DFT results

When orthorhombic VCs2Se3 (space group Cmcm) is calculated with r2SCAN+rVV10, the other spins edge below the valence band top is 0.11 eV and the other spins edge above the conduction band bottom is 0.58 eV.
We ran r2SCAN meta-GGA on tetragonal Cu2Zr3 (space group P4/mmm) and found that its resistivity times mean free path along worst axis is 31.0 ×10⁻¹⁶ Ω m² and its spin polarisation of current is -15 %.